crystal, symmetry, functional, remark, E_f [eV atom⁻¹]
zirconium tungsten silicide (ZrWSi₄), C2/m, PBE, -, -0.35
Ge1 Si1, P3m1, PBE, -, 0.02
W3ZrSi5, Cm, MACE-MPA-0 (machine-learned potential), -, -0.23
Br1 Cd2 Cl1 Mg2 P2, C2, PBEsol+D3(BJ), doubtful: it includes the strain energy of another functional's geometry, -0.63
TaTi2SnSe8, P2/m, LDA, doubtful: it includes the strain energy of another functional's geometry, -0.84
Pb2TiRuO6, I4/m, PBE, -, -1.64
Mo3 Se2 Te6 W1, Cm, vdW-DF-cx, doubtful: it includes the strain energy of another functional's geometry, -0.25
BaPCl, I4mm, PBE, doubtful: it includes the strain energy of another functional's geometry, -0.95
C2 Nb1 Si1, P3m1, MACE-MPA-0 (machine-learned potential), -, 0.02
intermetallic ScPd₄AuZn₂, R-3m, PBE, -, -0.57
Ga1 In4 N1 Sb4, Cm, MACE-MPA-0 (machine-learned potential), -, -0.01
BaMoSb2, I4/mmm, SevenNet-l3i5 (machine-learned potential), -, -0.36